DFT results

When the aqueous conversion of [Cu(C4H4O5)(H2O)5] (octahedral, doublet, ligand bound by 1 carboxyl O, protonated at alcohol O) to [Cu(C4H4O5)(H2O)2] (square pyramidal, doublet, ligand bound by 1 alcohol OH and 2 carboxyl O, protonated at coordinated alcohol O) (balanced by liquid water; ligand, in any protonation state: L-malate) is calculated with ωB97M-V/SMD//B3LYP-D4 with no outer waters (remark: not checked against measurements), the change in standard Gibbs free energy at 25 °C is -14.1 kJ/mol.

When the aqueous conversion of [Ru(C10H12N2O8)(H2O)]⁻ (octahedral, doublet, ligand bound by 2 amine N and 3 carboxyl O) to [Ru(C10H12N2O8)]⁻ (octahedral, doublet, ligand bound by 2 amine N and 4 carboxyl O) (balanced by liquid water; ligand, in any protonation state: ethylenediaminetetraacetate) is calculated with ωB97M-V/SMD//B3LYP-D4 with 12 explicit outer waters and a learned potential's vibrations (remark: not checked against measurements; unsure by about 10 kJ/mol; a structure keeps a stray imaginary mode), the change in standard Gibbs free energy at 25 °C is 9.0 kJ/mol.

We ran r²SCAN-D4/SMD//B3LYP-D4 with no outer waters on the aqueous conversion of [In(NO3)(OH)(H2O)4]⁺ (octahedral, singlet, ligand bound by 1 O) to [In(NO3)(OH)(H2O)3]⁺ (octahedral, singlet, ligand bound by 2 O) (balanced by liquid water; ligand, in any protonation state: nitrate) (remark: not checked against measurements) and found that its change in standard Gibbs free energy at 25 °C is 9.2 kJ/mol.

When the aqueous conversion of [Hf(CH4N2O)(OH)4(H2O)] (octahedral, singlet, ligand bound by 1 carbonyl O) to [Hf(CH4N2O)(OH)4] (trigonal bipyramidal, singlet, ligand bound by 1 carbonyl O) (balanced by liquid water; ligand, in any protonation state: urea) is calculated with ωB97M-V/SMD//B3LYP-D4 with no outer waters (remark: not checked against measurements), the change in standard Gibbs free energy at 25 °C is 11.1 kJ/mol.